Simulation summary

Q: What does r²SCAN give for Cu4MnTe4 (copper manganese telluride) (space group C2/m) (wavelength: 633, thickness: 10)?
A: The mean absorption of a small sphere in water from 400 to 700 nm is 14.6 μm² per μm³, the mean absorption of a small sphere in water from 700 to 1350 nm is 13.7 μm² per μm³ and the mean ε2 of the transitions between bands from 800 to 2500 nm is 12.2.

Q: What does GGA-PBEsol give for V6SiC3 (space group P21/m) (wavelength: 633, thickness: 10)?
A: The mean absorption of a small sphere in water from 400 to 700 nm is 13.9 μm² per μm³, the mean absorption of a small sphere in water from 700 to 1350 nm is 4.3 μm² per μm³ and the mean ε2 of the transitions between bands from 800 to 2500 nm is 45.5.

Task: estimate the GGA-PBEsol result for ZrNbC2 (space group R-3m) (wavelength: 633, thickness: 10).
Answer: mean absorption of a small sphere in water from 400 to 700 nm 10.2 μm² per μm³, mean absorption of a small sphere in water from 700 to 1350 nm 11.8 μm² per μm³ and mean ε2 of the transitions between bands from 800 to 2500 nm 17.3

Task: estimate the r²SCAN result for MAX-phase chromium aluminum carbide.
Answer: mean absorption of a small sphere in water from 400 to 700 nm 11.0 μm² per μm³

Task: estimate the r²SCAN result for TiRuO4 (space group Cmmm).
Answer: mean absorption of a small sphere in water from 400 to 700 nm 9.4 μm² per μm³

Task: estimate the r²SCAN result for Y2NiGe6 (yttrium nickel germanide) (space group Cmce) (wavelength: 633, thickness: 10).
Answer: mean absorption of a small sphere in water from 400 to 700 nm 10.5 μm² per μm³, mean absorption of a small sphere in water from 700 to 1350 nm 3.23 μm² per μm³ and mean ε2 of the transitions between bands from 800 to 2500 nm 27.8

Task: estimate the r²SCAN result for A15 Ti3Hg.
Answer: mean absorption of a small sphere in water from 400 to 700 nm 18.1 μm² per μm³

Task: estimate the r²SCAN result for La3RhSn intermetallic (space group Pnma) (wavelength: 633, thickness: 10).
Answer: mean absorption of a small sphere in water from 400 to 700 nm 16.7 μm² per μm³, mean absorption of a small sphere in water from 700 to 1350 nm 5.8 μm² per μm³ and mean ε2 of the transitions between bands from 800 to 2500 nm 25.0

Q: What does r²SCAN give for Sc2CO (space group R-3m)?
A: The mean absorption of a small sphere in water from 400 to 700 nm is 13.6 μm² per μm³.